DFT results

compound	symmetry	case	theory	remark	result
bare Si(100), with buckled dimers (p(2×2))	-	band of the symmetric C-H stretch of CH3 bonded to N (2 modes per cell) at the reacting site after the step SiMe3(NMe2) → SiMe3* + NMe2*, 1.2 nm² cell	GGA-PBEsol	not checked against measurements; the product may have lower forms; rough, from few k-points	infrared intensity (per cell, summed over both in-plane directions) 480 km/mol
cubic indium oxide	-	Na incorporated on the In sublattice, at the 24d position, 6 × O at ⟨d⟩ = 2.19 Å	DD-RSH-CAM	the host's gap may be too wide	transition level above valence band (+1/0) 2.25 eV; transition level below conduction band (+1/0) 1.43 eV; transition level above valence band (0/-2) 2.39 eV; transition level below conduction band (0/-2) 1.29 eV
gallium arsenide	F4̄3m, #216	intrinsic Frank partial, b = 1/3⟨111⟩, line direction ⟨110⟩, stacking fault on (111), lowest-energy core structure found, dislocation dipole array with core separation 18 Å	r²SCAN	not checked against measurements	smallest bond angle (at the Ga core) 75 degrees; largest bond angle (at the Ga core) 157 degrees; lowest change in an atom's Voronoi volume from the bulk (at the Ga core) -7.1 %; highest change in an atom's Voronoi volume from the bulk (at the Ga core) 14.7 %
a-InGaZnO (In:Ga:Zn = 1:1:4)	-	Zn atom (bonded to 3 O and 1 H; to 4 O without the defect; 1.71 Å from the defect) at an O vacancy holding two H (charge 0; as two H on metals; the missing O was bonded to 1 In and 3 Zn; nearest metals Zn at 1.9 Å, Zn at 2.1 Å, Zn at 2.3 Å, In at 2.6 Å and Zn at 3.1 Å)	HSE06 on r2SCAN geometries	such values missed their lab check; a learned potential made the glass	quadrupole coupling C_Q of ⁶⁷Zn -11.3 MHz
amorphous indium gallium oxide with an atomic In:Ga ratio of 3:1	-	In atom (bonded to 4 O; to 5 O without the defect; 2.52 Å from the defect) at an O vacancy (charge +2; the missing O was bonded to 4 In; nearest metals In at 2.4 Å, In at 2.5 Å, In at 2.6 Å, In at 3.1 Å and In at 3.2 Å)	HSE06 on r2SCAN geometries	such values missed their lab check, which had only other elements; a learned potential made the glass; includes a lasting rearrangement of the glass	quadrupole coupling C_Q of ¹¹⁵In -188 MHz
isolated neutral F–Bi atom pair	-	energies in the center-of-mass system, collision at zero impact parameter, lowest state found	scalar-relativistic Hartree-Fock	not checked against measurements; lacks spin-orbit coupling, which matters here	distance of closest approach (at 1 eV) 1.636 Å; distance of closest approach (at 3 eV) 1.560 Å; distance of closest approach (at 10 eV) 1.415 Å; distance of closest approach (at 30 eV) 1.232 Å; distance of closest approach (at 100 eV) 0.994 Å
gaseous Ru(acac)2(CO)2	-	acac: acetylacetonate	PBE0-D3(BJ)	-	dipole moment 3.40 D; HOMO energy -6.37 eV; calculated HOMO-LUMO gap 5.15 eV; zero-point energy 643.9 kJ/mol; standard entropy at 298 K 626 J/(mol K)
Ti_1 on Al(111)	-	-	r2SCAN+rVV10	-	distance to the nearest Al atom (at its lowest site) 2.59 Å; height above the clean surface's outermost atom (at its lowest site) 1.94 Å; magnitude of its Hirshfeld spin moment (at its lowest site) 2.02 μB
surface reaction TiCl₄* + AlCl₂* → AlCl₃* + TiCl₃* on the Al-terminated γ-TiAl(110) surface	-	-	optB88-vdW//rev-vdW-DF2	this method puts whole depositions too far uphill	reaction energy (each species adsorbed separately) 0.30 eV
ZrAl	Cmcm, #63	0.2 at% Al above stoichiometry	r2SCAN + transition-state theory with r2SCAN vibrations	this method missed its lab check on diffusion in compounds; a lower path may exist	Arrhenius activation energy at 300 °C of the net-transport (not tracer) diffusivity of whole formula units (along b) 4.09 eV; log10 of the net-transport (not tracer) diffusivity of whole formula units in cm²/s at 100 °C (along b) -58.5; log10 of the net-transport (not tracer) diffusivity of whole formula units in cm²/s at 300 °C (along b) -39.2; log10 of the net-transport (not tracer) diffusivity of whole formula units in cm²/s at 400 °C (along b) -33.8; prefactor of the net-transport (not tracer) diffusivity of whole formula units (along b) 0.0006 cm²/s; activation volume of the net-transport (not tracer) diffusivity of whole formula units (along b) 0.82 atomic volumes
gas-phase electron-impact dissociative ionization e + GeBr₂ → GeBr⁺ + Br + 2e	-	-	r2SCAN-D4//ωB97X-D3(BJ)	not checked against measurements	thermochemical threshold energy at 0 K 10.91 eV
clean (110) surface of tungsten	-	tetrakis(ethylmethylamido)hafnium adsorbed on a full inhibitor layer of butylphosphonic acid (bound by BuPO3H2 → PC4H10O3* + ½ H2; 5.4 per nm²), less one molecule per cell,, 1.48 nm² supercell, gas pressure 10 Pa	transition-state theory on rev-vdW-DF2//r2SCAN+rVV10	not checked against measurements; the reference layer relaxed to a lower form; with estimated vibrations	log10 of the equilibrium fractional coverage by the intact molecule, ignoring reactions (250 °C) -11.6